| Compound | Symmetry | System | Functional | Mean density of states in a window of roughly ±0.4 eV centred on E$_F$ [states/eV per atom] |
|---|---|---|---|---|
| B3 Ni7 | P6$_3$mc, #186 | - | r2SCAN+rVV10 | 0.558 |
| Hf2 Mo1 S4 Te4 W1 | Cm, #8 | - | LDA | 0.436 |
| Cu1 Ir4 La2 P3 | P-4m2, #115 | phosphorus-site antimony (5-fold site), 1 in every 9 substituted | PBEsol | 0.438 |
| rock salt CdO | - | cadmium-site tantalum, 1 in every 16 substituted | r2SCAN | 0.087 |
| C1 N5 Nb2 Ti4 | C2/m, #12 | nitrogen-site chlorine (site 3 of 3), 1 in every 15 substituted | TM | 0.413 |
| Au1 In4 Pd5 | P4/mmm, #123 | - | r2SCAN+SOC | 0.318 |
| Au6 La1 Si2 | P4/mmm, #123 | neutral vacant silicon site, 36 atoms per supercell | HSE06 | 0.284 |
| ScGeO | P4/nmm | Cl substituting for O, 1 in 8 | PBEsol | 0.211 |
| Ni1 Si8 Ti5 Zr2 | Pm, #6 | neutral titanium antisite on the silicon site (site 8 of 8), 32 atoms per supercell | PBEsol | 0.617 |
| Cu3AsS3Se | Cm | Cd substituting for Cu (site 1 of 2), 1 in 12 | PBEsol | 0.319 |
| Pt2 Ru1 | I4/mmm, #139 | neutral ruthenium antisite on the platinum site, 27 atoms per supercell | r2SCAN | 1.224 |
| C1 Hf6 N6 Zr1 | R3m, #160 | - | rev-vdW-DF2 | 0.271 |